Simulation summary

PBE0-D3(BJ) run on gaseous [Ca(Me-amd)2]2, Me-amd: N,N'-dimethylacetamidinato finished: permanent dipole moment = 0.01 D, energy of the highest occupied molecular orbital = -5.02 eV, calculated H-L gap = 4.60 eV, zero-point vibrational energy (ZPVE) = 1374.1 kJ mol⁻¹, entropy at 298 K and standard pressure = 949 J/(mol K), harmonic frequency of the strongest IR band = 1597 1/cm
RPBE run on beta1-NiZn (P4/mmm) (remark: not checked against measurements) finished: square of the intraband plasma energy along the a axis = 27.1 eV², cc component of the squared intraband plasma frequency, (ħω_p,cc)² = 56.0 eV²
r2SCAN with semicore states run on amorphous In-Ga-Zn-O (In:Ga:Zn = 1:2:1), O atom (bonded to 2 Ga and 1 Zn at 1.86 to 1.96 Å), no defects, quench #3 (remark: such values missed their lab check; a learned potential made the glass) finished: ¹⁷O quadrupole coupling constant (C_Q) = 5.06 MHz
r²SCAN run on N-vacancy defect near the interface between Al₂O₃ and GaN(0001), GaN (000-1) N-face against Al₂O₃, interface 2, 0.9 Å into GaN, site bonded to 1 Al + 3 Ga (remark: one site in one model; one charge is only metastable; the same calculation in HSE06 missed its lab check) finished: (+1/0) charge transition level above the VBM of GaN = 2.75 eV, (0/-1) charge transition level above the VBM of GaN = 3.21 eV
B2GP-PLYP-D3(BJ)//ωB97X-D3(BJ) run on dissociative (e,2e) reaction of gas-phase TiF₃(NH₃) leading to neutral TiF₂(NH₃) and the F⁺ ion (remark: not checked against measurements) finished: thermochemical reaction threshold ΔE(0 K) = 23.51 eV
HSE06 (partly with r2SCAN force constants) + T-matrix and Boltzmann transport run on beta-Ga2O3 (C2/m), Ge on Ga's site, tetrahedral Ga site, charge +1, no free-carrier scattering, 1e20 defects/cm³ (remark: the same calculation in r2SCAN missed its lab check on dopants that give free carriers) finished: mean rate of pure mass-difference scattering of phonons by defects at 1.5 THz = 0.00074 ns⁻¹, mean rate of pure mass-difference scattering of phonons by defects at 2 THz = 0.0030 ns⁻¹, mean rate of pure mass-difference scattering of phonons by defects at 3 THz = 0.018 ns⁻¹, mean rate of pure mass-difference scattering of phonons by defects at 4 THz = 0.12 ns⁻¹, mean rate of pure mass-difference scattering of phonons by defects at 6 THz = 0.21 ns⁻¹
r2SCAN on PBEsol geometries run on niobium disilicide (NbSi₂) (No. 180), chemical (antisite) disorder, chemical long-range order 0.50 on a scale from 0 for random to 1 for ordered (remark: the lattice partly rebuilt itself on relaxing; not fully relaxed) finished: DOS at EF = 0.37 states/(eV atom), energy per atom relative to the perfect crystal = 0.377 eV per atom
r2SCAN + T-matrix and Boltzmann transport run on carbon (C) (No. 227), substitutional F dopant, charge-neutral paramagnetic centers with 1 unpaired electron, N_def = 1×10^20 cm^-3 (remark: this method missed its lab check; leaves out scattering by the defect's spin or reorientation) finished: phonon thermal conductivity at 300 K with the defect's mass mismatch but unchanged force constants = 1620 W/mK, lattice thermal conductivity κL at 300 K including only the force-constant perturbation of the defect = 690 W/mK
rev-vdW-DF2//r2SCAN+rVV10 run on TMGa on the bare In₀.₅Ga₀.₅As(110) surface, coverage 0.69 per nm², reacted: split into GaC2H6 (on As) and CH3 (on Ga), 1 Ga-C bond opened (remark: the same calculation in r2SCAN+rVV10 missed its lab check; the alloy is an ordered stand-in; other products may be lower) finished: energy of reactive adsorption from the gas phase, negative for exothermic adsorption = -1.12 eV
r2SCAN + transition-state theory with r2SCAN vibrations run on Al adatom on Al-terminated θ-CuAl2(110), surface atoms displaced to the lowest-energy structure found in the as-cut cell (remark: this method missed its lab check on pure metals' adatoms) finished: lg D_defect (D in cm²/s, 300 °C, ⊥ [1-11]) = -6.1, common logarithm of the surface mass-transport product δD (cm³/s) across [1-11] in stoichiometric material at 100 °C = -21.6, common logarithm of the surface mass-transport product δD (cm³/s) across [1-11] in stoichiometric material at 300 °C = -17.5, common logarithm of the surface mass-transport product δD (cm³/s) across [1-11] in stoichiometric material at 400 °C = -16.4
r2SCAN ΔSCF on HSE06 geometries run on amorphous HfO2 on amorphous InGaZnO4, Zn atom (bonded to 4 O at 1.89 to 2.14 Å; 2.4 Å from the defect's centre; 6.8 Å into the amorphous InGaZnO4 from the interface) at an O vacancy (charge +2; 6.5 Å into the amorphous InGaZnO4 from the interface) in a stack (remark: atoms' shifts narrowly missed their lab check; one small model of the interface) finished: Zn 2p binding energy shift with respect to the same atom without the defect = 0.95 eV
TASK run on alpha-LiBi (remark: not checked against measurements) finished: SF, summed over both spins = 30.2 Å⁻², vF (Fermi-surface average) = 16.7 ×10⁵ m/s, DOS at EF = 0.294 states/(eV atom)